At the rev-vdW-DF2 level, an ordered monolayer of the thiol C10H5F17S (R-SH → RS* + H*, R = 1H,1H,2H,2H-perfluorodecyl, H* on a surface anion) on bare tetragonal SrTiO3(001), SrO-ended (2.2 molecules per nm², 2 per cell) (remark: this kind of calculation missed its lab check; such tilts were far too large) shows an average angle between the molecular tails and the surface normal of 56 deg.